When Sr6TiRu2O12 (space group C2/m) is calculated with r2SCAN meta-GGA, the Ru quadrupolar coupling magnitude is 133 MHz and the highest NQR transition frequency for Ru is 39.3 MHz.
We ran r2SCAN+U+rVV10 on Br₄Cl₂K₂Mn (space group I4/mmm) and found that its Mn quadrupolar coupling magnitude is 11.7 MHz, its highest NQR transition frequency for Mn is 3.51 MHz, its bromine electric field gradient (V_zz) is 40.7 ×10²¹ V/m², its η of the EFG at Br is 0.04, its Br quadrupolar coupling magnitude is 304 MHz and its highest NQR transition frequency for Br is 152 MHz.